PBE run on MoTe2, Se substituting for Te in a sheet, substitution level 1/24 finished: ionization potential = 4.85 eV
PET-OMAD-S (machine-learned potential) run on Ga4Al2AsN3P2 in C2 finished: VRH shear modulus G = 61.45 GPa, modulus of elasticity (Hill average) = 156.6 GPa, highest zone-center phonon frequency of the computed cell = 580.6 cm⁻¹, mixing energy relative to Ga2AlAs2P and Ga2AlN2P in the I-4m2 structure = 88.76 meV per atom, ν_VRH = 0.274, H_V (empirical estimate) = 9.279 GPa